Simulation summary

AlNi<sub>2</sub>Cu<sub>3</sub> in P6/mmm, #191
functional: PBEsol
K<sub>0</sub>: 161 GPa

SnGe<sub>12</sub>Si<sub>3</sub> in P3m1, #156
functional: PET-MAD-S 1.6 (machine-learned potential)
K<sub>0</sub>: 65 GPa

NiBiIn<sub>4</sub> in P4/mmm, #123
functional: HSE06
K<sub>0</sub>: 57 GPa

BaPt<sub>2</sub>Cu<sub>4</sub> in I4/mmm, #139
functional: PBEsol
K<sub>0</sub>: 132 GPa

InAl<sub>5</sub>P<sub>6</sub> in C222, #21
functional: GFN1-xTB (tight binding)
K<sub>0</sub>: 70 GPa

FePt4 in I4/m
functional: MACE-MPA-0 (machine-learned potential)
K<sub>0</sub>: 242 GPa

Cd<sub>2</sub>SnPbSb<sub>4</sub> in I-4, #82
functional: MACE-MPA-0 (machine-learned potential)
K<sub>0</sub>: 39 GPa

Rb<sub>2</sub>CdO<sub>2</sub> in I4/mmm, #139
functional: PBEsol
K<sub>0</sub>: 28 GPa